| formula | space group | system | functional | remark | result |
|---|---|---|---|---|---|
| GaAs (space group F-43m) doped with Sn to 1.4×10²¹ cm⁻³ (6.25% substitution of As) | - | periodic array of neutral dopants, at the undoped r2SCAN lattice, no spin-orbit coupling | HSE06 on r2SCAN geometries | not checked against measurements | energy of the conduction valley at L relative to the band edge (undoped host) 0.414 eV; change on doping in the energy of the conduction valley at L relative to the band edge -0.047 eV |
| 0.9 I atoms nm⁻² on initially bare CoSi2(111) ending in a Si-Co-Si trilayer | - | 1.10 nm² cell | r2SCAN+rVV10 | - | work function 5.09 eV; change in work function from the unmodified surface -0.24 eV |
| bare Cu(100) | - | N atom (in N2; bonded to N) of reacted N2O (split into N2 (on Cu) and O (on Cu)), coverage 0.99 per nm² | PBEsol ΔSCF on r2SCAN+rVV10 geometries | not checked against measurements; other products may be lower | core-level N 1s binding-energy shift (relative to N bonded to N and O in gaseous N2O, after adding the adsorbate-free surface's work function) -8.10 eV |
| single Zr atom on freestanding 1T-PtS2 monolayer with two S vacancies at nearest sites on opposite faces | - | - | rev-vdW-DF2 on r2SCAN+rVV10 geometries | the same calculation in r2SCAN+rVV10 missed its lab check; may not be converged; the empty opening is metastable | energy relative to the free atom (at the transition state for passing through) -7.25 eV; energy relative to an adatom on the pristine sheet (at the transition state for passing through) -1.53 eV |
| GaAs (space group F-43m) doped with Ca to 1.4×10²¹ cm⁻³ (6.25% substitution of Ga) | - | periodic array of neutral dopants, at the undoped r2SCAN lattice, no spin-orbit coupling | HSE06 on r2SCAN geometries | not checked against measurements | dopant scattering potential for holes (rms matrix element times cell volume, between states 0.78 Å⁻¹ apart and 0.29 eV from the band edge) 75 eV Å³ |
| bare rutile TiO2(110) | - | ordered monolayer of the carboxylic acid C13H26O2 (R-COOH → RCOO* + H*, R = dodecyl, H* on a surface anion), 2.61 molecules per nm², 1 per cell | optB88-vdW on rev-vdW-DF2 geometries | this kind of calculation missed its lab check; sensitive to the slab's thickness; such changes were mostly too negative | change in work function on coating (the step in the vacuum level, with no band bending) -1.46 eV |
| amorphous ternary oxide containing indium and gallium in a mole ratio of 1 to 2 | - | Ga atom (neighbours O at 1.86, 1.91, 1.98, 2.00 and 2.14 Å; nearest metal Ga at 2.81 Å; 3.72 Å from the defect) at an O vacancy (charge +2; the missing O was bonded to 1 In and 2 Ga; nearest metals Ga at 1.8 Å, In at 2.1 Å, Ga at 2.6 Å, Ga at 3.2 Å and In at 3.3 Å) | LAK ΔSCF on r2SCAN geometries | not checked against measurements; a learned potential made the glass; includes a lasting rearrangement of the glass; without the cell's charged background, about 0.2 eV higher per unit of positive charge | core-level Ga 2p binding-energy shift (relative to its element's mean in the defect-free film) 0.77 eV |
| F interstitial in amorphous In-Ga-Zn-O (In:Ga:Zn = 3:1:2) | - | at a site where it rests at charge -1 as a fluoride ion, with F bonded to In at 2.27 Å, In at 2.28 Å, In at 2.44 Å, Fermi level at the conduction band minimum, against ½F2 | HISS | a learned potential made the glass; not checked against measurements; one site in one model; includes a lasting rearrangement of the glass | formation energy (charge -1) -3.40 eV |
| monoclinic yttrium aluminum nitride YAl3N4 | Cm, monoclinic | substitutional strontium on the yttrium site, an ordered alloy | r2SCAN | - | unpaired electrons (charge +1) 0.0; unpaired electrons (charge 0) 1; unpaired electrons (charge -1) 0.0 |
| HF-mediated Si–N bond cleavage in the Si(NH2)2(OH)-NHSiH3 cluster model of SiN_x in water | - | 2 further explicit waters, etchant at 1 mol/L, associative path | B3LYP-D4/C-PCM | this method missed its lab check; probably overstates the barrier, as another protonated group would leave first; a deeper minimum may come first, from which it would be higher; ωB97M-V's Si-N barriers are far below those from measured etch rates | Gibbs energy rise at 25 °C (between the two points that set ωB97M-V's barrier) 44.6 kJ/mol |
| sapphire (alumina) | - | substitutional calcium on the aluminum site next to substitutional yttrium on the aluminum site, charge 0, spin 1/2, about C1 symmetry, nucleus: Y with 8 O at 2.07 to 3.00 Å, part of the defect, 4.13 Å from the atom with the most spin | PBEsol on HSE06 geometries | - | net spin on the atom (in its Voronoi cell) 0.014 electrons |
| atomic N adsorbed on α-cristobalite SiO2(101) with 4.9 Cl per nm² | - | coverage 0.61 per nm², reacted: NCl (with Cl from the surface, on Si) | RPBE-D3//r2SCAN+rVV10 | not checked against measurements; other products may be lower | reactive adsorption energy from the gas (negative if exothermic) -1.66 eV |